DFT results

We ran r2SCAN+rVV10 on ZnBeTe2 in Pmn21 and found that its ρ_calc is 5.45 g cm⁻³, its E_compound − E_competing phases is 13 meV per atom and its cohesive energy (E_coh) is 3.13 eV per atom.